orthorhombic Ga₁₀Pt₂ScY (No. 47)
functional: r²SCAN
average DOS within approximately ±0.4 eV of the Fermi level: 0.314 states/eV per atom